DFT results

C5 Nb2 Ta2 [Cm, #8] | DFT (r2SCAN) | electronic DOS in a window of about ±0.4 eV centered on the Fermi energy: 0.351 states/eV per atom | mixing energy relative to Ta₄C₅ and Nb₄C₅ in the I4/m structure: 0.462 meV/atom